Calculated properties

InAlWO6 in P-31c (+1% biaxial strain in the (0001) plane) was studied in r2SCAN, where its energy difference ΔE with respect to the unstrained lattice equals 2.673 meV atom⁻¹ and its average in-plane normal stress (+ tensile, − compressive) equals 3.873 GPa.

Within GFN1-xTB (tight binding), SnSi3 in R-3m (+3% biaxial strain in the (0001) plane) is found to have an energy difference ΔE with respect to the unstrained lattice of 18.42 meV atom⁻¹ and an average in-plane normal stress (+ tensile, − compressive) of 3.804 GPa.

Within PBEsol, GeO2 in Ima2 (-1% uniaxial strain along [100]) is found to have an energy difference ΔE with respect to the unstrained lattice of 0.272 meV atom⁻¹ and a σ_uniaxial (tensile > 0) of -0.434 GPa.

Within r2SCAN, orthorhombic RbNa2H3 in Immm, #71 ([001] axis strained uniaxially by +0.75%) is found to have an energy difference ΔE with respect to the unstrained lattice of 0.103 meV atom⁻¹ and a σ_uniaxial (tensile > 0) of 0.235 GPa.

Within rVV10, tetragonal MgAg2SnS4 in P-42m, #111 ((001) in-plane biaxial strain of -3%, no out-of-plane cell relaxation) is found to have an energy difference ΔE with respect to the unstrained lattice of 16.61 meV atom⁻¹ and an average in-plane normal stress (+ tensile, − compressive) of -3.859 GPa.

rutile TiO2 in P42/mnm (+5.4% shear strain between [110] and [001]) was studied in LDA, where its energy difference ΔE with respect to the unstrained lattice equals 11.61 meV atom⁻¹ and its tangential stress equals 6.827 GPa.

Within r2SCAN, trigonal KGeO6I in P312, #149 ([1-100] axis strained uniaxially by -1.2%) is found to have an energy difference ΔE with respect to the unstrained lattice of 1.048 meV atom⁻¹ and a σ_uniaxial (tensile > 0) of -1.893 GPa.

Within SevenNet-0 (machine-learned potential), Hf3C2N in P-3m1 (+3.6% shear strain between [0001] and [1-100]) is found to have an energy difference ΔE with respect to the unstrained lattice of 7.402 meV atom⁻¹ and a tangential stress of 5.415 GPa.

tetragonal Cs2K2Mg4SbAs3 in I4mm, #107 ((001) in-plane biaxial strain of +1.5%, no out-of-plane cell relaxation) was studied in PBEsol, where its energy difference ΔE with respect to the unstrained lattice equals 2.643 meV atom⁻¹ and its average in-plane normal stress (+ tensile, − compressive) equals 0.910 GPa.

Within PBEsol, trigonal Cd3HgS2Te2 in P3m1, #156 ([0001] axis strained uniaxially by +2%) is found to have an energy difference ΔE with respect to the unstrained lattice of 2.172 meV atom⁻¹ and a σ_uniaxial (tensile > 0) of 1.206 GPa.

triclinic Sn3As2SeS5 in P1, #1 ((010) plane strained biaxially by +1%) was studied in PET-OMAD-S (machine-learned potential), where its energy difference ΔE with respect to the unstrained lattice equals 0.692 meV atom⁻¹ and its average in-plane normal stress (+ tensile, − compressive) equals 0.418 GPa.

α-SnS ((010) plane strained biaxially by +2.4%) was studied in vdW-DF-cx (remark: doubtful: it relaxed to a cell whose proportions differ from the given one's by over 8%), where its energy difference ΔE with respect to the unstrained lattice equals 4.807 meV atom⁻¹ and its average in-plane normal stress (+ tensile, − compressive) equals 1.298 GPa.

Within PET-OMAD-S (machine-learned potential), trigonal InAl2NAs2 in P3m1, #156 ((0001) plane strained biaxially by -3%) is found to have an energy difference ΔE with respect to the unstrained lattice of 19.54 meV atom⁻¹ and an average in-plane normal stress (+ tensile, − compressive) of -5.317 GPa.

Within PBEsol, monoclinic Rb2CuAgZn2Se4 in C2/m, #12 (-2.4% axial strain along [100] at fixed cross-section) is found to have an energy difference ΔE with respect to the unstrained lattice of 1.844 meV atom⁻¹ and a σ_uniaxial (tensile > 0) of -0.985 GPa.

Within LDA, orthorhombic Sc2InAlN4 in Cmmm, #65 ((100) plane strained biaxially by -2%) is found to have an energy difference ΔE with respect to the unstrained lattice of 13.50 meV atom⁻¹ and an average in-plane normal stress (+ tensile, − compressive) of -10.44 GPa.

tetragonal Zr3GeO8 in I-42m, #121 (shear strain of +1.5% between the [001] and [110] directions) was studied in PBEsol, where its energy difference ΔE with respect to the unstrained lattice equals 0.236 meV atom⁻¹ and its tangential stress equals 0.467 GPa.

FeB-type MnB in Pnma, #62 ((100) plane strained biaxially by -1%) was studied in PET-OMat-S (machine-learned potential), where its energy difference ΔE with respect to the unstrained lattice equals 2.497 meV atom⁻¹ and its average in-plane normal stress (+ tensile, − compressive) equals -4.719 GPa.

orthorhombic AlB2N3 in Imm2, #44 ([010] axis strained uniaxially by -1.5%) was studied in PBEsol, where its energy difference ΔE with respect to the unstrained lattice equals 3.033 meV atom⁻¹ and its σ_uniaxial (tensile > 0) equals -8.911 GPa.

2H-WSe2 (shear strain of +2.25% between the [1-100] and [11-20] directions) was studied in r2SCAN+D3(BJ), where its energy difference ΔE with respect to the unstrained lattice equals 2.626 meV atom⁻¹ and its tangential stress equals 1.821 GPa.

Within rev-vdW-DF2, YScAu2Ge2 in P3m1 (+0.8% biaxial strain in the (0001) plane) is found to have an energy difference ΔE with respect to the unstrained lattice of 1.771 meV atom⁻¹ and an average in-plane normal stress (+ tensile, − compressive) of 1.837 GPa.

orthorhombic V5Ru in Cmmm, #65 ((100) in-plane biaxial strain of +1.5%, no out-of-plane cell relaxation) was studied in PET-OMAD-S (machine-learned potential), where its energy difference ΔE with respect to the unstrained lattice equals 7.747 meV atom⁻¹ and its average in-plane normal stress (+ tensile, − compressive) equals 6.243 GPa.

trigonal Sc2InN3 in P-3m1, #164 (+1% axial strain along [0001] at fixed cross-section) was studied in LDA, where its energy difference ΔE with respect to the unstrained lattice equals 1.223 meV atom⁻¹ and its σ_uniaxial (tensile > 0) equals 4.014 GPa.

Within r2SCAN, tetragonal TaP in I41md, #109 ([110] axis strained uniaxially by -2.4%) is found to have an energy difference ΔE with respect to the unstrained lattice of 12.01 meV atom⁻¹ and a σ_uniaxial (tensile > 0) of -10.44 GPa.

Within r2SCAN, Mg2Cd5STe6 in R3m (+2.4% biaxial strain in the (0001) plane, other dimensions held) is found to have an energy difference ΔE with respect to the unstrained lattice of 10.81 meV atom⁻¹ and an average in-plane normal stress (+ tensile, − compressive) of 2.055 GPa.

orthorhombic SrCa2SSe2 in Immm, #71 ((001) plane strained biaxially by -3.6%) was studied in PBEsol, where its energy difference ΔE with respect to the unstrained lattice equals 24.11 meV atom⁻¹ and its average in-plane normal stress (+ tensile, − compressive) equals -4.405 GPa.

Within MACE-MPA-0+D3(BJ) (machine-learned potential), trigonal ZrSn2S4Se2 in P3m1, #156 ([11-20] axis strained uniaxially by -3%) is found to have an energy difference ΔE with respect to the unstrained lattice of 7.856 meV atom⁻¹ and a σ_uniaxial (tensile > 0) of -3.726 GPa.

trigonal Ga4B2As3Sb3 in P3m1, #156 ((0001) plane strained biaxially by +1%) was studied in PBEsol+D3(BJ), where its energy difference ΔE with respect to the unstrained lattice equals 1.645 meV atom⁻¹ and its average in-plane normal stress (+ tensile, − compressive) equals 1.313 GPa.

trigonal Al3B3As4Sb2 in P3m1, #156 ((0001) plane strained biaxially by -1.5%) was studied in r2SCAN+SOC, where its energy difference ΔE with respect to the unstrained lattice equals 5.281 meV atom⁻¹ and its average in-plane normal stress (+ tensile, − compressive) equals -2.793 GPa.

tetragonal AgHg2GaTe4 in I-42m, #121 ((001) plane strained biaxially by +1.2%) was studied in PET-OMAD-S+D3(BJ) (machine-learned potential), where its energy difference ΔE with respect to the unstrained lattice equals 1.040 meV atom⁻¹ and its average in-plane normal stress (+ tensile, − compressive) equals 0.432 GPa.

wurtzite AlN in P63mc, #186 ((11-20) plane strained biaxially by -1.5%) was studied in r2SCAN, where its energy difference ΔE with respect to the unstrained lattice equals 6.219 meV atom⁻¹ and its average in-plane normal stress (+ tensile, − compressive) equals -6.383 GPa.

Within HSE06, GeTe2 in Pbcn (+6.75% shear strain between [100] and [001]) is found to have an energy difference ΔE with respect to the unstrained lattice of 10.67 meV atom⁻¹ and a tangential stress of 1.673 GPa.

tetragonal VGe2 in I4/mmm, #139 (shear strain of +5.4% between the [001] and [110] directions) was studied in PET-MAD-S 1.6 (machine-learned potential), where its energy difference ΔE with respect to the unstrained lattice equals 20.24 meV atom⁻¹ and its tangential stress equals 8.118 GPa.